formula	system	theory	remark	top of the proposed energy profile, referenced to the individually adsorbed reactants [eV]
the reaction MoCl4* + H* → MoCl3* + HCl* on Mo(110) precovered with 5.3 H per nm²	1.12 nm² cell	RPBE//rev-vdW-DF2	it may split as it lands; no saddle, and the path may rise further	2.50
the reaction RhH(PF3)2* + H* → Rh(PF3)2* + H2* on Rh(111)	-	optB88-vdW//rev-vdW-DF2	the same calculation in rev-vdW-DF2 missed its lab check; a bond is so stretched that an adsorbate may be little more than its pieces; a ligand is bound by another atom than usual; the barrier may be far too high, as the path may not begin at the reactant's lowest pose; no saddle was found on the path	0.93